Computed values

Within r²SCAN, substitutional Cl on the N site (Cl_N) in wurtzite AlN [P6_3mc, #186] (uncharged defect, chlorine relaxed away from the ideal site) is found to have a closest Cl···Al contact distance among Al atoms adjacent to Cl or to its site before relaxation of 2.12 Å, a k_stretch(Cl–Al) for the Al closest to Cl among those adjacent to it or to its initial site of 10.7 eV/Å², a Cl–Al distance for the 2nd to 4th nearest Al atoms among the neighbors of Cl and of its initial site of 2.35 Å and a Cl–Al stretching force constant for the 2nd to 4th nearest Al among the neighbors of Cl and of its initial site of 3.7 eV/Å².

Substitutional Cl on the P site (Cl_P) in zincblende AlP [F-43m, #216] (defect charge of +2) was studied in HSE06, where its distance between Cl and its 4 nearest Al neighbours equals 2.64 Å and its Cl–Al stretching force constant for the 4 nearest Al neighbors equals -0.6 eV/Å².